First-principles data

ScTaO$_{4}$ in C2/c, neutral tantalum monovacancy (V$_\text{Ta}$), 24-site supercell by r2SCAN+rVV10 -> total spin magnetic moment of the cell 5 Bohr magnetons, largest single-site spin moment (m$_{max}$) 1.022 Bohr magnetons
PbSb2O6-type SrSb$_{2}$O$_{6}$, neutral antimony monovacancy (V$_\text{Sb}$), 27-site supercell by DFT-r2SCAN -> total spin magnetic moment of the cell 5 Bohr magnetons, largest single-site spin moment (m$_{max}$) 0.685 Bohr magnetons
InS, phosphorus at the sulfur position (P$_\text{S}$) in a sheet, 12.5% P doping by DFT-r2SCAN -> total spin magnetic moment of the cell 1 Bohr magnetons, largest single-site spin moment (m$_{max}$) 0.265 Bohr magnetons
ordered Sc$_{0.25}$Al$_{0.75}$N in Pmm2, neutral nitrogen monovacancy (V$_\text{N}$) (next to 3 Al and 1 Sc), 32-site supercell by DFT-PBE -> total spin magnetic moment of the cell 0.925 Bohr magnetons, largest single-site spin moment (m$_{max}$) 0.182 Bohr magnetons
Li2GeO3 in Cmc21, Cl substituting for O (4-fold site), 1 in 18 by PW91 -> total spin magnetic moment of the cell 0.996 Bohr magnetons, largest single-site spin moment (m$_{max}$) 0.328 Bohr magnetons
Mo$_{2}$S$_{2}$SeTe in P3m1, arsenic at the selenium position (As$_\text{Se}$) (site 1 of 2), 1 of 6 replaced by DFT (LDA) (remark: doubtful) -> total spin magnetic moment of the cell 0.000 Bohr magnetons, largest single-site spin moment (m$_{max}$) 0.000 Bohr magnetons
cristobalite-type BPO$_{4}$, neutral phosphorus monovacancy (V$_\text{P}$), 48-site supercell by PBE+D3(BJ) -> total spin magnetic moment of the cell 5 Bohr magnetons, largest single-site spin moment (m$_{max}$) 0.944 Bohr magnetons
AlBP$_{2}$ in P3m1, germanium at the boron position (Ge$_\text{B}$) (site 3 of 3), 1 of 9 replaced by DFT-HSE06 (remark: doubtful) -> total spin magnetic moment of the cell 0.500 Bohr magnetons, largest single-site spin moment (m$_{max}$) 0.072 Bohr magnetons
paraelectric SbSI in Pnma, Sn substituting for Sb, 1 in 8 by r2SCAN+rVV10 -> total spin magnetic moment of the cell 1 Bohr magnetons, largest single-site spin moment (m$_{max}$) 0.256 Bohr magnetons
MgCdSn$_{2}$O$_{6}$ in R3, vanadium at the tin position (site 2 of 2), 1 of 8 replaced by DFT-PBE -> total spin magnetic moment of the cell 0.925 Bohr magnetons, largest single-site spin moment (m$_{max}$) 0.874 Bohr magnetons
β-Y2Si2O7 in C2/m, In substituting for Si, 1 in 6 by optB88-vdW -> total spin magnetic moment of the cell 0.996 Bohr magnetons, largest single-site spin moment (m$_{max}$) 0.356 Bohr magnetons
ScInAl$_{2}$N$_{4}$ in P3m1, neutral scandium monovacancy (V$_\text{Sc}$), 32-site supercell by SCAN -> total spin magnetic moment of the cell 3 Bohr magnetons, largest single-site spin moment (m$_{max}$) 0.571 Bohr magnetons